{"compound": "the reaction CH3CH2OH* → CH3CH2O* + H* on Rh(111) precovered with 1.9 (EtCp) per nm²", "system": "1.57 nm² cell", "method": "optB88-vdW//rev-vdW-DF2", "remark": "the same calculation in rev-vdW-DF2 missed its lab check on clean surfaces' barriers; any barrier to entering the layer is left out", "apparent activation barrier, referenced to the gas-phase reactant [eV]": -0.03}
{"compound": "HCHO* → HCO* + H* on ethylbenzene-precovered Mo(110) (1.7 molecules/nm²)", "system": "1.75 nm² cell, PhEt: ethylbenzene", "method": "rev-vdW-DF2", "remark": "this method missed its lab check on clean surfaces' barriers; the search may have missed a lower arrangement of the layer; any barrier to entering the layer is left out", "apparent activation barrier, referenced to the gas-phase reactant [eV]": -1.98}
{"compound": "reaction Ru(dmbd)(CO)3* → Ru(CH3C(CH)C(CH2)CH3)(CO)3* + H* on Ru(10-15) precovered with 5.9 CO per nm²", "system": "1.69 nm² cell, dmbd: 2,3-dimethylbutadiene", "method": "optB88-vdW//rev-vdW-DF2", "remark": "the same calculation in rev-vdW-DF2 missed its lab check on clean surfaces' barriers; any barrier to entering the layer is left out", "apparent activation barrier, referenced to the gas-phase reactant [eV]": -3.52}
{"compound": "the reaction IrCl3* → IrCl2* + Cl* on Ir(111) precovered with 21.3 B per nm²", "system": "1.03 nm² cell", "method": "optB88-vdW//rev-vdW-DF2", "remark": "the same calculation in rev-vdW-DF2 missed its lab check on clean surfaces' barriers; the barrier may be too high, as the path starts above the reactants' lowest state; the saddle has no imaginary mode on a rigid slab; the surface itself rearranges; the search may have missed a lower arrangement of the layer", "apparent activation barrier, referenced to the gas-phase reactant [eV]": -5.12}